Calculated properties

## the aqueous equilibrium [Sn(C2H3O2)(OH)3(H2O)2] + C2H4O2 ⇌ [Sn(C2H3O2)2(OH)2(H2O)2] + H2O, ligand, in any protonation state: acetate
ωB97M-V/SMD//B3LYP-D4 with no outer waters results
remark: not checked against measurements, and ωB97M-V/SMD's mean absolute error on binding constants is 9.3 log units
log10 of the equilibrium constant at 25 °C: 1.7
standard Gibbs energy of reaction at 25 °C: -9.7 kJ/mol

## HfO2 in Pca21, Sc on Hf's site next to Ti on Hf's site, charge 0, spin 1/2, about C1 symmetry, nucleus: O with 1 Ti at 2.03 Å, 1 Hf at 2.30 Å and 1 Sc at 2.38 Å, with the most spin
HSE06 results
remark: a lower, rearranged state exists; the electron may be partly the host's own
isotropic ¹⁷O hyperfine coupling a: -49.4 MHz
axial ¹⁷O hyperfine coupling b (A∥ = a + 2b): -124 MHz
quadrupole coupling eQVzz/h of ¹⁷O: -13.5 MHz
field-gradient asymmetry η: 0.21
net spin on the atom (in its Voronoi cell): 0.833 electrons
net s spin on the atom (in its PAW sphere): 0.012 electrons

## 0°-aligned GaS bilayer with one layer shifting laterally from AbbA BccB to AbbA CaaC registry, -2% equibiaxial strain, bottom-up stacking notation, uppercase anions
LDA results
remark: not checked against measurements
2D elastic constant C11 of one layer: 107.0 N/m
2D elastic constant C12 of one layer: 29.1 N/m

## wet-etch step in which aqueous F⁻ breaks the Ta-O bond of the Ta2O5 cluster model TaO(OH)2-OTaO(OH)2, pathway with the entering group first bound to the metal, at 1 M etchant with 3 more explicit waters
PBE0-D3(BJ)/SMD//B3LYP-D4 results
remark: this method missed its lab check; the change with temperature is unreliable; the metal has fewer neighbors than in many solids, so may react far more easily than its film; the metal may hold too few waters; ωB97M-V's barriers on metals are below measured ones; forms with a further bridge, which can be much lower, were left out
log10 of the Eyring rate per bond in s⁻¹ (80 °C, 1 mol/L of etchant): 4.4

## amorphous In-Ga-Zn oxide (In:Ga:Zn = 1:4:1), O atom (neighbours Ga at 1.85 Å (which has 4 O), In at 2.06 Å (4 O), Zn at 2.06 Å (4 O); 3.37 Å from the defect) at an O vacancy (charge +2; the missing O was bonded to 1 In, 1 Ga and 1 Zn; nearest metals Ga at 2.0 Å, Zn at 2.3 Å, In at 2.8 Å, Ga at 3.1 Å and Zn at 3.1 Å)
LAK ΔSCF on r2SCAN geometries results
remark: not checked against measurements; a learned potential made the glass; includes a lasting rearrangement of the glass; without the cell's charged background, about 0.2 eV higher per unit of positive charge
core-level O 1s binding-energy shift (relative to its element's mean in the defect-free film): 0.25 eV

## cubic trinickel silicide (Ni3Si) in Pm-3m, #221, P at a vacancy trap on the Si sublattice
PBEsol on rescaled r2SCAN geometries results
remark: not checked against measurements; the small cell strains the interstitial, raising its energy
log10 of the vacancies per host atom needed to trap half of the P (100 °C): -85.5
log10 of the vacancies per host atom needed to trap half of the P (400 °C): -47.4
log10 of the vacancies per host atom needed to trap half of the P (800 °C): -29.8

## orthorhombic Hf0.5Zr0.5O2(100)/amorphous SiO2 stack, Hf atom (bonded to 6 O at 1.97 to 2.70 Å and 1 N at 2.05 Å; bonded to the added N; 1.3 Å into the orthorhombic Hf0.5Zr0.5O2 from the interface) at an O vacancy with added N (charge -1; 0.3 Å into the orthorhombic Hf0.5Zr0.5O2 from the interface) in a stack
r2SCAN ΔSCF on HSE06 geometries results
remark: atoms' shifts narrowly missed their lab check; one small model of the interface; the alloy is an ordered stand-in; the frozen core made Hf's shifts 21% too large in test molecules
core-level Hf 4f binding-energy shift (relative to the same atom without the defect): -0.76 eV

## surface reaction (CH3)2NNH2* → CH3N(CH2)NH2* + H* over Ir(111) in the presence of 3.1 adsorbed acac groups per nm², 1.61 nm² cell, acac: acetylacetonate
optB88-vdW//rev-vdW-DF2 results
remark: the same calculation in rev-vdW-DF2 missed its lab check on clean surfaces' barriers; the layer has a lower arrangement that the search missed; the layer rearranges into a higher form than its reference, and a lower one may exist; the search may have missed a lower arrangement of the layer; it binds differently on the clean surface; the clean surface's cell may differ in width
energy of the transition state less that on the clean surface, both relative to the gas: 1.62 eV

## short-circuited CoSi2/o-Hf0.5Zr0.5O2/CoSi2 heterostructure (polar Pca2_1 phase, Si-terminated electrodes, all layers (001)-oriented), 8 cation planes thick, ordered alloy, fluorite-type CoSi2 strained to fit the film, abrupt single-domain model, polarization counted from cubic fluorite, with 1/2 O added and 1/2 H added for each outermost cation at its top interface, polarized toward the top interface
LDA on r2SCAN+rVV10 geometries results
remark: the same calculation in HSE06 missed its lab check; the electrode is strained by up to 5.1%; an electrode reconstructed; electrons in the film probably pin an interface's barrier
electron barrier (interface that the polarization points away from): 1.09 eV
electron barrier (interface that the polarization points toward): 0.34 eV
hole barrier (interface that the polarization points away from): 2.87 eV
hole barrier (interface that the polarization points toward): 3.62 eV

## Si0.5Ge0.5(100) with every Si–Ge dimer saturated by OH (on Si) and H (on Ge), adjacent dimers in a row oppositely oriented, surface Ge atom (bonded to 3 Si, and to Sn of the adsorbate; 1.5 Å below the adsorbate-free surface's top heavy atom) beside reacted Sn(NMe2)4 (turned into C8H26N4Sn (with H2 from the slab, on Ge)), adsorption density 0.82 nm⁻²
r2SCAN+rVV10 results
remark: one random arrangement of the alloy; other products may be lower
shortest bond length Ge-Si: 2.43 Å
longest bond length Ge-Si: 2.52 Å
bond length Ge-Sn (to the adsorbate): 2.72 Å

## bare (001) face of beta-phase Mo2N, etch step *NH2 + *NH → *N + NH3(g) (NH3 forming from NH2 and a neighbouring NH; once the site has reacted with 3 HBr), 1.44 nm² surface cell
transition-state theory on r2SCAN+rVV10 results
remark: not checked against measurements; other bonds change too; r2SCAN+rVV10's magnetism here may be an artefact; the initial surface may have a lower form; the surface is metastable, as it has a lower form
log10 of the rate constant of crossing the barrier in s⁻¹ (25 °C): -15.4
log10 of the rate constant of crossing the barrier in s⁻¹ (250 °C): -3.1
log10 of the rate constant of crossing the barrier in s⁻¹ (600 °C): 3.6

## amorphous indium gallium zinc oxide with an atomic ratio of In:Ga:Zn = 3:2:1, In atom (bonded to 6 O; 3.81 Å from the defect) at an O vacancy holding one H (charge -1; as H on metal; the missing O was bonded to 1 In, 1 Ga and 1 Zn; nearest metals Zn at 1.9 Å, Ga at 1.9 Å, In at 2.2 Å, Ga at 3.2 Å and In at 3.7 Å)
r2SCAN results
remark: not checked against measurements; a learned potential made the glass; metals trap two of the electrons, and in HSE06 such forms are almost never as stable as charge +1; without the cell's charged background, about 0.2 eV higher per unit of positive charge; with the core hole its sign may differ
initial-state In 1s binding-energy shift (relative to its element's mean in the defect-free film): -0.17 eV
initial-state In 1s binding-energy shift (relative to the same atom without the defect): -0.31 eV

## baddeleyite (zirconia), Ge–Ga complex (GeZr–GaZr), charge -1, atom: O with 1 Ge at 1.88 Å and 2 Zr at 2.20 to 2.22 Å, 1.9 Å from the defect
r2SCAN results
Bader charge of O (ground state): -1.30 e
change in the Bader charge of O (from the perfect crystal): 0.06 e

## Ga substituting for As near the interface of Al2O3 with the cation-terminated In0.5Ga0.5As(001) surface, (2 Ga, 2 In)-coordinated site in In0.5Ga0.5As, d = 7.9 Å from interface 2, lower cation-terminated (001) face in contact with Al2O3
HSE06 results
remark: one site in one model; one charge is only metastable; not converged with the cell's size; this method missed its lab check
transition level above valence band of In0.5Ga0.5As (+2/+1): -0.32 eV
transition level below conduction band of In0.5Ga0.5As (+2/+1): 0.84 eV
transition level above valence band of amorphous Al2O3 (+2/+1): 1.56 eV
transition level below conduction band of amorphous Al2O3 (+2/+1): 3.88 eV

## bare Si(100), with buckled dimers (p(2×2)), band of the antisymmetric deformation of CH3 bonded to N (4 modes per cell) at the reacting site after the step SiMe3(NMe2) → SiMe3* + NMe2*, 1.2 nm² cell
rev-vdW-DF2 results
remark: not checked against measurements; the product may have lower forms
infrared intensity (per cell, field normal to the surface): 3.8 km/mol

## a free-standing (100) film of 6 cation layers cut from rutile (P42/mnm) TiO2, 2×2 cell, with 5 HF taken up on each face per 54 Å² cell
one-shot HSE06 on r2SCAN+rVV10 orbitals and geometries results
remark: not checked against measurements; some molecules are loosely bound and turn easily; sensitive to the arrangement of H
change in ionisation energy from the bare film (from the bulk band edge, mean of both faces): -0.52 eV